Computed values

Within DFT-PBEsol, a (100)-oriented surface of MgTi<sub>2</sub>Ga<sub>2</sub> in P4/mbm, No. 127 (6.9 Å film) is found to have a surface energy of 1.92 J m⁻².

A (100)-oriented surface of TiNb<sub>7</sub> in I4/mmm, No. 139 (9.2 Å film) was studied in HSEsol (remark: doubtful: it includes the strain energy of another functional's geometry), where its surface energy equals 2.34 J m⁻².